Q: What does r²SCAN give for the (110) face of Ag2SiAs2 (#122) (film 14.4 angstroms in thickness)?
A: The ionization energy is 5.0 eV.

Q: What does r²SCAN give for a neutral Ag-on-Sr antisite in SrYAgSe3 (P21/m) (24-atom cell, from the pure elements)?
A: The formation energy E_f is 5.3 eV.

Q: What does LDA give for PtS2 (#58)?
A: The average DOS within approximately ±0.4 eV of the Fermi level is 0.545 states/eV per atom.

Q: What does HSE06 give for Pd2Au2Cu (#12)?
A: The calculated E_gap is 0.0 eV.

Q: What does SG4 give for an O_{S} center in Pd3In2S2 (#166) (1 of 8 replaced)?
A: The average DOS within approximately ±0.4 eV of the Fermi level is 0.427 states/eV per atom.

Task: estimate the PET-OMat-S (machine-learned potential) result for the (110) face of V2MoAu (#123) (film 4.4 angstroms in thickness).
Answer: γ_surf 1.8 J/m2

In experiments on MnNi3 (ordered fcc, Pm-3m), the band gap is 0 eV (metallic, no gap).
Q: What does r²SCAN give for MnNi3 (#139) (remark: not the ground state)?
A: The calculated E_gap is 0.0 eV.

Task: estimate the HSE06 result for Zn3CdO8 (#148) (remark: doubtful).
Answer: average electron effective mass 1.56 m_0

Task: estimate the PBEsol result for a Fe_{Hf} center in tetragonal HfO2 (with 12.5% iron).
Answer: calculated E_LUMO − E_HOMO 0.461 eV

Task: estimate the r2SCAN+rVV10+SOC result for a Fe_{Pt} center in 1T-PtSe2 (#164) (1 of 9 replaced).
Answer: average DOS within approximately ±0.4 eV of the Fermi level 0.210 states/eV per atom, total magnetic moment per cell 0.964 Bohr magnetons, maximum local spin moment 1.239 Bohr magnetons and largest absolute orbital contribution to an atom's magnetic moment 0.032 Bohr magnetons

Task: estimate the HISS result for the (111) face of Rb2RuI6 (#225) (film 6.4 angstroms in thickness).
Answer: electron affinity (EA) 4.6 eV

Task: estimate the r2SCAN+SOC result for KGdTe2 (R-3m).
Answer: calculated largest energy gap near the Fermi level 1.018 eV and calculated E_LUMO − E_HOMO 1.018 eV